First-principles data

[rev-vdW-DF2] α-cristobalite SiO2(101) surface with 4.9 single silanol groups per nm², band of the twist of CH2 bonded to C and O (mixed with the rock of CH3 bonded to C; 3 modes per cell) at the reacting site after the step O-H* + Hf(OEt)4 → O-Hf(OEt)3* + EtOH, cell area 1.6 nm² (remark: such values missed their lab check in r2SCAN+rVV10; the product may have lower forms): harmonic wavenumber (intensity-weighted mean) = 1259 cm-1
[PBEsol at r²SCAN's lattice] wurtzite gallium(III) nitride in P6_3mc, No. 186, Fe–Be complex (Fe(Ga)–Be(i)), charge +1, Cs symmetry, local vibrational mode: the highest of 7: harmonic wavenumber = 907 cm-1
[PBEsol] 2H-WSe2 in P63/mmc, N on Se's site next to N on Se's site, 2H polytype, at the measured lattice, charge 0, Cs symmetry, local vibrational mode: the highest of 8, shared by the defect's N and N: harmonic wavenumber = 603 cm-1
[rev-vdW-DF2] hydroxylated α-Al2O3(0001) (15.3 bridging OH/nm²), band of the antisymmetric deformation of CH3 bonded to Si (6 modes per cell) at the reacting site before the step O-SiMe3* + Al2Me6 → O-Al2Me5* + SiMe4 (earlier: SiMe3(NMe2) binds at O-H and loses NMe2 as HNMe2), cell area 1.4 nm² (remark: such values missed their lab check in r2SCAN+rVV10): harmonic wavenumber (intensity-weighted mean) = 1443 cm-1
[r²SCAN+rVV10] a-InGaZnO4 terminated by OH at an areal density of 6.9 nm⁻², band of the bend of OH bonded to Ga and In (the highest in wavenumber of 4 such; one mode per cell) at the reacting site after the step O-H* + WF6 → O-WF5* + HF, cell area 1.2 nm² (remark: such values missed their lab check in r2SCAN+rVV10; one small patch, and a learned potential made the glass; the product may have lower forms): harmonic wavenumber = 1111 cm-1, harmonic wavenumber with D in place of H = 814 cm-1
[r²SCAN+rVV10] pristine Ru(0001) slab, gain peak (mostly the symmetric C-H stretch of CH3 bonded to C) in the infrared difference spectrum (after less before, reacting groups only, field normal to the surface, 20 cm-1 line width) of the step ZnEt* → Zn* + Et* (earlier: ZnEt2 dissociates at its bond to Et), cell area 1.0 nm² (remark: such values missed their lab check in r2SCAN+rVV10; the product may have lower forms): harmonic wavenumber = 2984 cm-1
[r²SCAN+rVV10] (-111) facet of monoclinic HfO2 hydroxylated to 2.3 terminal and 2.3 bridging OH sites per nm², band of the Zr-O stretch of O bonded to two Hf and Zr (mixed with the skeletal bend at Hf bonded to Cl and six O; one mode per cell) at the reacting site after the step O-H* + ZrCl4 → O-ZrCl3* + HCl, cell area 1.3 nm² (remark: such values missed their lab check in r2SCAN+rVV10; the product may have lower forms): harmonic wavenumber = 655 cm-1, harmonic wavenumber with D in place of H = 662 cm-1
[PBEsol] hydrogen-terminated diamond (111) surface with one H on each surface C, band of the symmetric C-H stretch of CH3 bonded to N (6 modes per cell) at the reacting site after the step C-H* + Hf(NMe2)4 → C-Hf(NMe2)3* + HNMe2, cell area 0.9 nm² (remark: the product may have lower forms): harmonic wavenumber (intensity-weighted mean) = 2854 cm-1
[r2SCAN] β-silicon carbide, C–P complex (CSi–PSi), 3C polytype, charge +1, Cs symmetry, local vibrational mode: the 4th highest of 6, mostly of atoms other than the defect's C and P, in a phonon gap (remark: its lab check passed, but had no case like this): harmonic wavenumber = 705 cm-1, harmonic wavenumber (¹³C in place of ¹²C at a C 1.84 Å from the defect's P) = 692 cm-1
[r²SCAN+rVV10] β-phase Si3N4 (0001) surface with areal densities of 6.0 NH2/nm² and 6.0 NH/nm², gain peak (mostly the antisymmetric Si-N stretch of N bonded to Hf and two Si) in the infrared difference spectrum (after less before, reacting groups only, field normal to the surface, 20 cm-1 line width) of the step N-H* + N-Hf(NH2)3* → (N)2Hf(NH2)2* + NH3 (earlier: HfCl4 binds at N-H and loses Cl as HCl, then NH3 replaces the grafted group's Cl with NH2, releasing HCl (three times)), cell area 1.5 nm² (remark: such values missed their lab check in r2SCAN+rVV10; the product may have lower forms): harmonic wavenumber = 1128 cm-1
[PBEsol] diamond-cubic Ge in Fd-3m, B on Ge's site next to N on Ge's site, at the measured lattice, charge 0, C3v symmetry, local vibrational mode: the highest of 3, 2-fold degenerate: harmonic wavenumber (64-site cell, one k-point) = 633 cm-1
[r2SCAN] cubic zinc telluride, Cl–P complex (ClTe–PTe), charge 0, Cs symmetry, local vibrational mode: the 5th highest of 9, mostly of atoms other than the defect's P and Cl, in a phonon gap (remark: its lab check passed, but had no case like this): harmonic wavenumber = 153 cm-1
[r²SCAN+rVV10] fully H-covered Si(111) surface (one terminal H per first-layer Si), band of the Hf-N stretch of N bonded to two C and Hf (mixed with the rock of CH3 bonded to C; 2 modes per cell) at the reacting site after the step Si-H* + Hf(NEtMe)4 → Si-Hf(NEtMe)3* + HNEtMe, cell area 1.2 nm² (remark: the product may have lower forms): harmonic wavenumber (intensity-weighted mean) = 581 cm-1, harmonic wavenumber with D in place of H = 505 cm-1
[r²SCAN+rVV10] pristine Mo(110) slab, band of the antisymmetric C-H stretch of CH3 bonded to C (mixed with the C-H stretch of CH bonded to two C and two Mo; one mode per cell) at the reacting site after the step Pt(MeCp)Me3 → Pt(MeCp)Me2* + Me*, cell area 1.1 nm² (remark: such values missed their lab check in r2SCAN+rVV10; other bonds also changed, which the equation doesn't show; the product may have lower forms): harmonic wavenumber = 3083 cm-1, anharmonic wavenumber (Morse estimate) = 2949 cm-1, harmonic wavenumber with D in place of H = 2283 cm-1
[RPBE at r²SCAN's lattice] A-type lanthana, Hf–N complex (HfLa–NO), charge +3, at a 4-fold site of O, C1 symmetry, local vibrational mode: the only one found about its light atoms, mainly a stretch of O-N (remark: its lab check passed, but had no case like this): harmonic wavenumber = 1031 cm-1
[PBEsol] pristine Rh(111) slab, band of the symmetric Rh-C stretch of CH3 bonded to two Rh (one mode per cell) at the reacting site after the step OMe* → O* + CH3* (earlier: OMe is adsorbed alone), cell area 1.0 nm² (remark: such values missed their lab check in r2SCAN+rVV10; the product may have lower forms): harmonic wavenumber = 450 cm-1